Calculated properties

We ran r2SCAN+SOC on a neutral F-site vacancy (VF) in Hg2NbF6 (P-31m) (27-atom host supercell) and found that its mean density of states in a window of roughly ±0.4 eV centred on EF is 0.038 states/eV per atom.
We ran TM on AlCoNiCu (Pmmm) and found that its net magnetic moment μ is 0.21 μB per atom.